| compound | space group | case | method | remark | result |
|---|---|---|---|---|---|
| SiO adsorbed on Al/Sc-terminated Al3Sc(111) | - | - | optB88-vdW//rev-vdW-DF2 | the same calculation in rev-vdW-DF2 missed its lab check on binding energies | adsorption free energy in the harmonic approximation at 200 °C and 10 Pa -1.41 eV; adsorption free energy in the harmonic approximation at 300 °C and 10 Pa -1.17 eV; adsorption free energy in the harmonic approximation at 400 °C and 10 Pa -0.93 eV |
| MgO | Fm-3m | F migration by the interstitial mechanism, path: the lowest for long-range travel, charge +1 | r2SCAN | not checked against measurements | lowest eigenvalue of the saddle-point elastic dipole tensor relative to the orientation-averaged ground state (positive for lattice expansion) -7.3 eV; middle eigenvalue of ΔP = P_saddle − ⟨P_ground state⟩, with ⟨ ⟩ the average over orientations (positive for lattice expansion) 0.4 eV; maximum eigenvalue of the elastic dipole difference P_saddle − ⟨P_gs⟩, with ⟨ ⟩ the average over orientations (positive = expansive) 8.6 eV |
| reaction Ni(acac)2* → Ni(CH3C(O)CC(CH3)O)(acac)* + H* on Al/Ni-terminated NiAl(110) precovered with 1.8 acac per nm² | - | 1.64 nm² cell, acac: acetylacetonate | r2SCAN+rVV10//rev-vdW-DF2 | the same calculation in rev-vdW-DF2 missed its lab check on clean surfaces' barriers | reaction barrier measured from the adsorbed reactant 1.34 eV; transition-state energy relative to the gas-phase reactant -0.83 eV |
| gaseous NiCl(NH2)⁻ | - | doublet, anion of: amidochloronickel | ωB97X-D3(BJ) | - | Ni partial atomic charge (Hirshfeld) -0.13 e; Cl partial atomic charge (Hirshfeld) -0.48 e; sum of Hirshfeld atomic charges in the amido ligand -0.38 e; Hirshfeld spin density on Ni 0.91; Hirshfeld spin density on Cl 0.03; spin population of the amido fragment from Hirshfeld analysis 0.06 |
| interfacial C at coincident Ru(0001)/3C-SiC(111) (Si-terminated) | - | 0.76 nm² of interface per solute atom, surface cell ratio 4:3, relative rotation 30°, residual SiC strain 1.4% / 1.4% | RPBE | not checked against measurements; an idealized interface, with no sites tried inside the SiC | energy change on moving the solute from an interstitial site in bulk Ru to the most stable segregation site -0.58 eV |
| wurtzite ZnO | P6_3mc | Al–vacancy complex (AlZn–VZn), charge +1, spin 1, about Cs symmetry, nucleus: O with 4 Zn at 1.95 to 1.99 Å, 3.02 Å from the atom with the most spin, mean of 2 alike | HSE06 | - | isotropic part of the ¹⁷O hyperfine tensor -2.24 MHz; electron–nuclear dipolar coupling constant T for ¹⁷O (A∥ = A_iso + 2T) -3.16 MHz; ¹⁷O quadrupolar coupling constant C_Q -0.70 MHz; EFG asymmetry parameter η 0.29; atomic spin population (Voronoi partitioning) 0.034 electrons; site-projected net spin of s character (PAW sphere) 0.001 electrons |
| α-Ti | P63/mmc | Sn on Ti's site | r2SCAN | the same calculation in PBEsol missed its lab check | trace of the relaxation volume tensor 3.4 Å³; strain derivative of the formation energy under tensile biaxial strain in the (001) plane -1 meV/%; strain derivative of the defect formation energy under uniaxial tension along [100] 0 meV/% |
| bromine-modified amorphous HfO2 in which 3.3 out of 6.7 OH per nm² have been substituted by Br | - | simulation cell with a 1.20 nm² cross-section parallel to the surface | r2SCAN+rVV10 | a rebuilt layer, which a real surface needn't reach; one patch of a glass that a learned potential made | slab VBM vs. vacuum -6.96 eV; conduction band minimum of the slab relative to vacuum -3.02 eV |